Calculated properties

Q: What does harmonic transition-state theory on RPBE//rev-vdW-DF2 give for surface decomposition of CCHC* to CCC* + H* on the Al termination of Al₃Ta(110)?
A: The log10 kf(200 °C) in s⁻¹ is -1.1, the log10 kf(300 °C) in s⁻¹ is 1.4, the log10 kf(400 °C) in s⁻¹ is 3.2 and the base-10 logarithm of the per-site reverse rate constant in s⁻¹ at 300 °C and unit coverages is 1.5.

Task: estimate the PBEsol ΔSCF on r2SCAN+rVV10 geometries result for an N atom (in C2H6N; bonded to 2 C, and to Si of the surface) of reacted Sn(NMe2)4 (split into C6H18N3Sn (on Ge) and C2H6N (on Si)) on Si0.5Ge0.5(100)-(2×1), with one H on each dimer atom (coverage 0.82 per nm²) (remark: not checked against measurements; one random arrangement of the alloy; other products may be lower).
Answer: ΔBE(N 1s) relative to N bound to 2 C and Sn in TDMASn vapor -0.66 eV

Task: estimate the RPBE//rev-vdW-DF2 result for orthorhombic TaBr₅ (Pnma, orthorhombic) (remark: not checked against measurements).
Answer: E_f (from solid Ta and Br₂ gas) -0.92 eV atom⁻¹

Task: estimate the r2SCAN-D4/SMD//B3LYP-D4 with no outer waters result for the reaction [Ge(H₂PO₄)(OH)₃(H₂O)] + H₃PO₄ ⇌ [Ge(H₂PO₄)₂(OH)₂(H₂O)] + H₂O in aqueous solution (ligand, in any protonation state: phosphate) (remark: not checked against measurements, and ωB97M-V/SMD's mean absolute error on binding constants is 8.1 log units).
Answer: logarithm of the equilibrium constant (log_10 K) at 25 °C 1.2

Task: estimate the harmonic transition-state theory on optB88-vdW//rev-vdW-DF2 result for the surface reaction CH₃C_ads → CH₃_ads + C_ads at the Si-terminated (101̄2) surface of TaSi₂ (remark: the same calculation in rev-vdW-DF2 missed its lab check on barriers; the surface itself rearranges).
Answer: log10 kf(200 °C) in s⁻¹ -7.2, log10 kf(300 °C) in s⁻¹ -3.6, log10 kf(400 °C) in s⁻¹ -1.0 and base-10 logarithm of the per-site reverse rate constant in s⁻¹ at 300 °C and unit coverages 0.6

Task: estimate the ωB97M-V//ωB97X-D3(BJ) result for gaseous Co(SiH3)(CO)3⁺ (cation of: tricarbonyl(silyl)cobalt).
Answer: lowest-energy spin multiplicity 2

Task: estimate the CCSD(T)//ωB97X-D3(BJ) result for electron-impact ion-pair formation from gas-phase RuOF₄ giving RuOF₃⁺ and F⁻ (remark: not checked against measurements; some of this molecule's thresholds have a large triples correction).
Answer: minimum energy thermochemically required for the reaction at 0 K 10.59 eV

Task: estimate the LDA on r2SCAN+rVV10 geometries result for an (010)-oriented 180° domain boundary in polar orthorhombic HfO₂, space group Pca2_1 (with the tetragonal pattern reversed and the polar layers in register, which is locally Pbca, at -2% biaxial strain across the polar axis) (remark: not checked against measurements).
Answer: γDW -74.7 mJ/m² and DW motion barrier, whole wall one step, O crossing the cation plane 230.6 mJ/m²

Q: What does RPBE//rev-vdW-DF2 give for SiCl₃I* → SiCl₃* + I* on Ni/Si-terminated NiSi(111)?
A: The ETS relative to the gas-phase reactant is 0.86 eV.

Task: estimate the RPBE//r2SCAN+rVV10 result for the reaction O-H* + SiMe2(NMe2)2 → O-SiMe(NMe2)2* + CH4 (first ligand exchange) on α-cristobalite SiO2(101) with 4.9 single silanols per nm² (1.63 nm² cell) (remark: not checked against measurements).
Answer: E_ads of the unreacted molecule (negative = bound) 0.05 eV, reaction energy ΔE, separated reactants → separated products -0.90 eV, E_rxn at the most stable site found (separated products vs. separated reactants) -1.22 eV, reaction energy ΔE, separated reactants → adsorbed products (before desorption) -0.74 eV and product desorption energy -0.15 eV

Task: estimate the r2SCAN on r2SCAN+rVV10 geometries result for intact adsorbed N2O on pristine (001) facet of C54-type TiSi₂ (coverage 0.64 per nm²) (remark: the thin slab distorts; the surface is metastable, as it has a lower form; at best metastable, as a reacted form is lower).
Answer: work function of the adsorbate-covered surface 4.06 eV

Q: What does r2SCAN+rVV10 give for a surface Mo atom (bonded to 10 Mo, and to 2 C and W of the adsorbate; 0.1 Å above the adsorbate-free surface's top heavy atom) beside the adsorbed product of the step W(CO)6 → W(CO)5* + CO* on bare (110)-oriented molybdenum surface (coverage 0.89 per nm²) (remark: the product may have lower forms)?
A: The minimum bond distance r_min(Mo–Mo) is 2.60 Å, the Mo-Mo bond length (max) is 3.40 Å, the shortest surface–adsorbate Mo–C distance is 2.14 Å, the d_max(Mo–C_ads) is 2.20 Å and the length of the Mo-W bond to the adsorbed species is 2.63 Å.

Q: What does hybrid DFT (HSE06) give for V_O with added N near the a-Al₂O₃/a-InGaZnO₄ interface (1.5 Å into the amorphous InGaZnO4 from interface 1) (remark: one site in one model; this method missed its lab check)?
A: The isotropic part of the 14N hyperfine tensor at the atom with the largest spin, charge state +2 is 39.6 MHz.

Task: estimate the optB88-vdW//r2SCAN+rVV10 result for the reaction MoOCl4 → MoOCl3* + Cl* at a full inhibitor layer of trimethoxy(propyl)silane (bound by Si(nPr)(OMe)3 → SiC5H13O2* + CH2O* + ½ H2; 2.0 per nm²), less one molecule per cell, on W (110), bare (1.48 nm² cell) (remark: not checked against measurements; other bonds change too; the reference layer relaxed to a lower form).
Answer: reaction energy from the separated reactants to the adsorbed products -6.30 eV

Q: What does HSE06 on r2SCAN+rVV10 geometries give for Cd-doped antipolar orthorhombic Pbca Hf₀.₅Zr₀.₅O₂ with 6.25% Cd on the cation sites and 3.12% charge-compensating O vacancies on the O sites (stress-free, one quasi-random Hf15Zr15Cd2O62 cell) (remark: not checked against measurements)?
A: The computed energy gap (counting any defect levels) is 4.80 eV.

Task: estimate the scalar-relativistic MP2 result for an isolated pair of neutral Be and Cu atoms (lowest electronic state found, classical scattering by the repulsive part of the potential, by centre-of-mass energy) (remark: not checked against measurements).
Answer: diffusion cross section at 100 eV 1.70 Å², diffusion cross section at 300 eV 0.919 Å², diffusion cross section at 1000 eV 0.385 Å² and diffusion cross section at 3000 eV 0.153 Å²

Q: What does DFT (r2SCAN) give for P at the F position in trigonal YOF?
A: The N_unpaired (q = +6) is 0.0, the N_unpaired (q = +4) is 0.0, the N_unpaired (q = +2) is 0.0, the N_unpaired (q = 0) is 0.0, the N_unpaired (q = -1) is 1 and the N_unpaired (q = -2) is 0.0.

Q: What does rev-vdW-DF2 give for the dissociation of adsorbed CN into C and N adatoms on Ir(111) with 3.9 preadsorbed C atoms per nm² (1.03 nm² cell) (remark: this method missed its lab check on clean surfaces' barriers; the barrier may be too high, as the path starts above the reactants' lowest state; the layer rearranges into a higher form than its reference, and a lower one may exist; the search may have missed a lower arrangement of the layer)?
A: The activation energy from the adsorbed reactant is 2.20 eV, the transition-state energy relative to the separately adsorbed products is 1.68 eV and the TS energy shift, covered minus clean surface, gas-referenced is 1.01 eV.

Task: estimate the r2SCAN ΔSCF result for an O atom (neighbours Ga at 1.87 Å (which has 4 O), Ga at 1.87 Å (4 O), In at 2.13 Å (4 O); 2.81 Å from the defect) at an O vacancy holding one H (charge +1; as H on metal; the missing O was bonded to 3 In and 1 Ga; nearest metals In at 2.2 Å, Ga at 2.3 Å, In at 2.3 Å, In at 2.7 Å and Ga at 3.6 Å) in amorphous InGaZnO4 (remark: not checked against measurements; a learned potential made the glass; without the cell's charged background, about 0.2 eV higher per unit of positive charge).
Answer: O 1s binding energy relative to the average for oxygen in the defect-free film 0.41 eV

Task: estimate the PBEsol on rescaled r2SCAN geometries result for an unsupported Ø 0.64 nm nanowire with [0001] axial orientation, made of hexagonal Os (P6₃/mmc, hexagonal) (10 atoms per repeat, 300 K, current along the wire) (remark: not checked against measurements; functionals differ widely on its moments).
Answer: Sharvin conductance at a Fermi-level offset of -0.2 eV 8.39 G₀, Sharvin conductance at a Fermi-level offset of -0.1 eV 7.68 G₀, Sharvin conductance at a Fermi-level offset of +0.1 eV 5.99 G₀ and Sharvin conductance at a Fermi-level offset of +0.2 eV 6.35 G₀

Q: What does HSE06-D3(BJ)//r2SCAN+rVV10 give for the etch step I(g) → I (on the site's own Ge), with the surface's Ge-I parted (the first reaction of I• near the Ge-Si back bond of (*Si)GeI3) on Si(111) whose top-layer Si atoms each carry one H (1.15 nm² cell) (remark: this method missed its lab check on barriers; a barrierless path may exist; another bond may react more easily; its electronic state is in doubt; semilocal DFT tends to lower or remove radicals' barriers; without the halogen atom's spin-orbit coupling)?
A: The transition-state energy relative to the separated reactants is 0.39 eV.

Task: estimate the rev-vdW-DF2 with HSE06 band edges result for Ge on C's site in 4H-SiC (P63mc) (on the 2b site with 4 Si neighbours at a mean 1.88 Å, with the pure elements as reservoirs) (remark: not converged with the cell's size; not checked against measurements).
Answer: energy of defect formation with the Fermi level at the gap centre 4.66 eV and favored charge state for the Fermi level at the gap center 0.00 e

Q: What does r2SCAN-D4/SMD//B3LYP-D4 give for the aqueous oxidation of the Si-Si bond of Si(OH)-Si under the dimer of a nine-atom cage cut from Si(100) and capped with H (a cluster model of silicon) by peracetic acid (3 further explicit waters, etchant at 1 mol/L, multistep oxidation) (remark: this method missed its lab check)?
A: The complexation free energy at 25 °C (reactant complex minus separated reactants) is 13.8 kJ mol⁻¹, the free energy of TS1 with respect to the isolated reactants at 25 °C (Si–O formation with 2 H transfers) is 60.3 kJ mol⁻¹, the ΔGIM relative to the sum of the isolated reactants (adduct intermediate, T = 25 °C) is 52.6 kJ mol⁻¹, the ΔG(isolated reactants → TS2) at 25 °C (Si-O forms while Si-Si and O-O break in TS2) is 46.9 kJ mol⁻¹ and the G(product complex) − G(separated reactants) at 25 °C is -484.9 kJ mol⁻¹.

Task: estimate the ωB97M-V//ωB97X-D3(BJ) result for gaseous In(iPr)2 (name: diisopropylindium).
Answer: weight of In-centered 5p orbitals in the vertical-ionization hole orbital 42 %, weight of C-centered 2p orbitals in the vertical-ionization hole orbital 24 %, weight of In-centered 5s orbitals in the vertical-ionization hole orbital 20 %, weight of H-centered 1s orbitals in the vertical-ionization hole orbital 5 %, ionized-orbital character not attributable to occupied free-atom shells (vertical ionization) 6 % and RMS radius of the vertically ionized orbital 2.2 Å

Task: estimate the ωB97M-V/SMD//B3LYP-D4 with no outer waters result for the aqueous equilibrium [Mg(H2O)6]²⁺ + C3H2O4²⁻ ⇌ [Mg(C3H2O4)(H2O)4] + 2 H2O (ligand, in any protonation state: malonate) (remark: this method missed its lab check; the method's mean absolute error on like measurements is 8.1 log units).
Answer: common logarithm of the equilibrium binding constant at 25 °C 11.5 and standard reaction Gibbs energy at 25 °C -65.5 kJ mol⁻¹

Q: What does r2SCAN+rVV10 give for the CoSi₂/ZnO/CoSi₂ stack in short circuit ((0001)-oriented wurtzite film, Si-terminated (111) electrodes) (8 cation planes thick, fluorite-type CoSi2 strained to fit the film, abrupt single-domain model) (remark: not checked against measurements; an electrode reconstructed; carriers spilled into the film in r2SCAN+rVV10, so barriers and fields reflect a pinned band edge, not the interface)?
A: The polarization along the film normal for the mid-film geometry at zero electric field, with respect to the layered hexagonal structure is 87.7 μC/cm2 and the displacement field D in the middle of the film is 89.9 μC/cm2.

Q: What does rev-vdW-DF2 on r2SCAN+rVV10 geometries give for one Mg atom on free-standing pristine monolayer 1T-HfS2 (remark: the same calculation in r2SCAN+rVV10 missed its lab check; may not be converged)?
A: The maximum binding energy over all sites, relative to the free atom (positive = bound) is 1.27 eV and the ETS (through-sheet penetration, free atom = 0) is 2.41 eV.

Q: What does DFT (PBEsol) give for the [11̄0]-oriented step edge on the (110) face of WSi₂ (C11b structure, unreconstructed, one layer high, from the vicinal (3 3 -2) surface with terraces 11.7 Å wide, second lowest-energy edge termination in PBEsol at midway chemical potentials, whose least coordinated atom is Si with 5 neighbours, stoichiometric) (remark: the same calculation in r2SCAN+rVV10 missed its lab check; the unreconstructed terrace may be unstable against steps)?
A: The energy to form one repeat length of step edge is 610 meV and the ledge energy per unit length is 134.6 meV/Å.

Q: What does RPBE on r2SCAN geometries give for Sc replacing Hf at the I2 fault, (0001) plane, in hexagonal Hf (P6₃/mmc, hexagonal) (remark: not checked against measurements)?
A: The segregation energy at the site closest to the fault plane (negative = bound) is 0.102 eV and the E_seg at the most stable site near the fault, negative for binding is 0.033 eV.

Q: What does scalar-relativistic ωB97M-V give for a free pair of neutral cadmium and lutetium atoms (lowest electronic state found, head-on collision, by centre-of-mass energy) (remark: not checked against measurements)?
A: The internuclear separation at closest approach for E = 1 eV is 2.409 Å, the internuclear separation at closest approach for E = 3 eV is 2.159 Å, the internuclear separation at closest approach for E = 10 eV is 1.823 Å, the internuclear separation at closest approach for E = 30 eV is 1.514 Å, the internuclear separation at closest approach for E = 100 eV is 1.209 Å and the internuclear separation at closest approach for E = 300 eV is 0.959 Å.

Task: estimate the hybrid DFT (HSE06) result for an extra Se atom at an in-layer interstitial site of free-standing ML 2H-WSe₂ at 4% tensile biaxial strain (remark: the same atoms are lower as another defect; not checked against measurements).
Answer: neutral defect formation energy relative to bulk Se 3.86 eV, zero-charge formation energy in W-rich growth conditions 4.76 eV and zero-charge formation energy in Se-rich growth conditions 3.86 eV

Q: What does rev-vdW-DF2 with spin-orbit coupling give for an antiparallel bilayer of MoSi2N4 in AbBcBbA BaAcAaB stacking (sites lettered from the bottom, anions in capitals) (remark: not checked against measurements)?
A: The computed energy gap is 1.69 eV.